r2SCAN meta-GGA run on orthorhombic BeCoB (No. 69) finished: magnetization M = 0.00 Bohr magnetons per atom